DFT results

Formula	Space group	System	Functional	Result
AcMg2Si2	P4/mmm	-	r2SCAN	mean energy of a set of vacancies 1.54 eV
(10-10) Nb4ZnGaC2 surface	P-6m2	slab: large	r2SCAN	adsorption energy of F by r2SCAN -2.49 eV
MgZn2Se3	Cc	-	r2SCANh	net moment 0.00 μB per atom
Ni2As	P-62m	-	r2SCAN	bulk modulus 176 GPa